Simulation summary

Antisite mixing between the sublattices of Si2 V1 in P6222 (LRO parameter η = 0.50 (η = 1 perfectly ordered, η = 0 random), spins initialized parallel) was studied in DFT (PBEsol) (remark: the lattice partly rebuilt itself on relaxing; a cell changed shape, which a film might not allow), where its shortest distance from V to the nearest V equals 2.39 Å, its shortest distance from V to the nearest Si equals 2.30 Å and its shortest distance from Si to the nearest Si equals 2.31 Å.